Simulation summary

P replacing Si near the interface of HfO2 over SiO2 on Si0.75Ge0.25(001) strained to the Si lattice, 2.1 Å from interface 1 into the Si0.75Ge0.25, whose upper (001) face abuts SiO2
functional: HSE06
remark: one site in one model; shallow levels aren't counted; includes a wider rearrangement of the stack
lowest-energy charge state with the Fermi level at the Si0.75Ge0.25 valence band edge: 1 e
q (E_F at Si0.75Ge0.25 CBM): 0.00 e

C on Si's site with added H near the interface of SiO2 on Si0.75Ge0.25(001) strained to Si, within Si0.75Ge0.25, 3.5 Å from interface no. 1
functional: HSE06
remark: one site in one model; shallow levels aren't counted
lowest-energy charge state with the Fermi level at the Si0.75Ge0.25 valence band edge: 0.00 e
q (E_F at Si0.75Ge0.25 CBM): -1 e

S on Si's site with added H near the interface of pseudomorphic Si0.75Ge0.25 on Si(001), within Si0.75Ge0.25, 3.3 Å from interface no. 1
functional: TASK
remark: one site in one model; shallow levels aren't counted
lowest-energy charge state with the Fermi level at the Si0.75Ge0.25 valence band edge: 1 e
q (E_F at Si0.75Ge0.25 CBM): 0.00 e